Computed values

- monoclinic AgBi₂S₃F(010) (P2₁/m, #11), 3.9 Å thick: HSEsol+SOC calculated band gap 2.25 eV